DFT results

Q: What does DFT (r2SCAN) give for Ni2Pa3B2N3 (space group I4/mmm)?
A: The formation energy is -1.25 eV atom⁻¹.

Q: What does r²SCAN+U give for GaSbO4 (space group Cmmm)?
A: The formation energy is -1.89 eV atom⁻¹.

Task: estimate the hybrid DFT (HSE06) result for tetragonal calcium mercury cadmium sulfide Ca2HgCdS4 (space group I-42m, tetragonal).
Answer: formation energy -1.25 eV atom⁻¹

Task: estimate the hybrid DFT (HSE06) result for monoclinic GaSbO3 (space group P21/c, monoclinic).
Answer: formation energy -1.56 eV atom⁻¹

Task: estimate the DFT (r2SCAN) result for monoclinic La-Ni-Zn compound LaNiZn11 (space group C2/m, monoclinic).
Answer: formation energy -0.24 eV atom⁻¹

Measurements on TiZn2O4 (P4322) find a formation enthalpy of -1649.8 kJ/mol (tetragonal, 298 K).
Task: estimate the r²SCAN+rVV10 result for ordered inverse spinel TiZn2O4.
Answer: formation energy -2.40 eV atom⁻¹

Q: What does r²SCAN+rVV10 give for rhombohedral Sb4Te3 (space group R-3m, rhombohedral)?
A: The formation energy is -0.09 eV atom⁻¹.

Q: What does DFT (r2SCAN) give for Ca7SnN6 (space group Ibam)?
A: The formation energy is -0.88 eV atom⁻¹.

Task: estimate the DFT (r2SCAN) result for orthorhombic vanadium iron boride VFe2B4 (space group Immm, orthorhombic).
Answer: formation energy -0.48 eV atom⁻¹

Task: estimate the hybrid DFT (HSE06) result for tetragonal copper zinc gallium telluride CuZn2GaTe4 (space group I-42m, tetragonal).
Answer: formation energy -0.52 eV atom⁻¹

Task: estimate the DFT (r2SCAN) result for rhombohedral Hf-Zn-Al compound Hf2ZnAl3 (space group R-3m, rhombohedral).
Answer: formation energy -0.50 eV atom⁻¹

Task: estimate the r²SCAN+rVV10 result for PdTi3Se6 (space group R-3).
Answer: formation energy -1.18 eV atom⁻¹

Q: What does DFT (r2SCAN) give for orthorhombic lithium barium yttrium telluride LiBaYTe3 (space group Cmcm, orthorhombic)?
A: The formation energy is -1.75 eV atom⁻¹.

Task: estimate the hybrid DFT (HSE06) result for tetragonal Zn2PI (space group I-42d, tetragonal).
Answer: formation energy -0.47 eV atom⁻¹

Task: estimate the DFT (r2SCAN) result for tetragonal strontium lanthanum silver fluoride Sr2LaAgF8 (space group I4/mmm, tetragonal).
Answer: formation energy -3.81 eV atom⁻¹

Q: What does r²SCAN+rVV10 give for trigonal SnSb4Se5S2 (space group P-3m1, trigonal)?
A: The formation energy is -0.30 eV atom⁻¹.

Q: What does DFT (r2SCAN) give for La3HgO2 (space group Immm)?
A: The formation energy is -2.26 eV atom⁻¹.

Q: What does DFT (r2SCAN) give for Gd3YO6 (space group Ia-3)?
A: The formation energy is -3.76 eV atom⁻¹.

Q: What does hybrid DFT (HSE06) give for delafossite ScCuO2 (space group R-3m, rhombohedral)?
A: The formation energy is -2.53 eV atom⁻¹.

Task: estimate the DFT (r2SCAN) result for cubic aluminum tantalum nitride AlTa7N8 (space group Fm-3m, cubic).
Answer: formation energy -1.02 eV atom⁻¹

Task: estimate the DFT (r2SCAN) result for ThCr2Si2-type Co2LaP2 (space group I4/mmm, tetragonal).
Answer: formation energy -1.01 eV atom⁻¹

Task: estimate the DFT (r2SCAN) result for monoclinic dysprosium rhodium silicide Dy3Rh7Si4 (space group C2/m, monoclinic).
Answer: formation energy -1.09 eV atom⁻¹

Task: estimate the r²SCAN+U result for orthorhombic cesium titanium vanadium fluoride CsTiVF6 (space group Imma, orthorhombic).
Answer: formation energy -3.38 eV atom⁻¹

Task: estimate the DFT (r2SCAN) result for Sc2CoP (space group Amm2).
Answer: formation energy -0.96 eV atom⁻¹